Simulation summary

BEEF-vdW predicts that the (001) RhTaO4 surface (No. 13) (thickness t = 5.1 Å) has a conduction band minimum below the vacuum level of 5.67 eV.
DFT (r2SCAN) gives the (11-20) Ga4NP2Sb surface (No. 156) (thickness t = 5.7 Å) a conduction band minimum below the vacuum level of 4.29 eV.
HISS+SOC predicts that a two-dimensional structure of Hf2ZrS4Se2 (No. 8) (1L nanosheet) has a conduction band minimum below the vacuum level of 4.91 eV.
r²SCAN+rVV10 gives the (010) ordered In0.5Ga0.5S surface (No. 11) (thickness t = 9.2 Å) a conduction band minimum below the vacuum level of 3.60 eV.
HISS predicts that the (110) CsVCl6 surface (No. 216) (thickness t = 7.1 Å) has a conduction band minimum below the vacuum level of 5.91 eV.
BLYP predicts that the (11-20) MgPb3SnS5 surface (No. 160) (thickness t = 8.1 Å) (remark: doubtful: the cells may differ in a second way, such as a distortion that only some of them made, so their differences needn't come from the stated change) has a conduction band minimum below the vacuum level of 2.76 eV.
DFT (r2SCAN) predicts that the (110) Mg2C surface (No. 225) (thickness t = 15.3 Å) has a conduction band minimum below the vacuum level of 3.15 eV.
N12-SX predicts that the (11-20) HgSbP surface (No. 156) (thickness t = 9.6 Å) (remark: doubtful: this k-mesh is coarse for a metal) has a conduction band minimum below the vacuum level of 3.86 eV.
DFT (LDA) gives the (100) ordered Zr0.75Ti0.25O2 surface (No. 65) (thickness t = 10.1 Å) a conduction band minimum below the vacuum level of 5.24 eV.
HISS gives the (100) Gd2S3-type Sc2O3 surface (thickness t = 11.2 Å) a conduction band minimum below the vacuum level of 3.13 eV.
rVV10+SOC gives a two-dimensional structure of NpO2F2 (No. 166) (2-layer-thick film) a conduction band minimum below the vacuum level of 7.43 eV.
hybrid DFT (HSE06) predicts that the (11-20) RbAlPH surface (No. 186) (thickness t = 4.0 Å) has a conduction band minimum below the vacuum level of 1.08 eV.
vdW-DF-cx predicts that the (11-20) LuScO3 surface (No. 194) (thickness t = 7.0 Å) has a conduction band minimum below the vacuum level of 1.71 eV.
r²SCAN+rVV10 predicts that a two-dimensional structure of Bi2Te3 (No. 62) (1L nanosheet) has a conduction band minimum below the vacuum level of 4.13 eV. When Bi2Te3 (R-3m) is measured, the electron affinity is 5.2 eV.
rev-vdW-DF2 predicts that the (11-20) SrHSBr surface (No. 186) (thickness t = 9.3 Å) has a conduction band minimum below the vacuum level of 2.66 eV.
DFT (PBEsol) gives a film with its surfaces parallel to the (110) planes of FrTlCl3 (ca. 8 Å thick, outermost chlorine exchanged for bromine) a conduction band minimum below the vacuum level of 4.69 eV.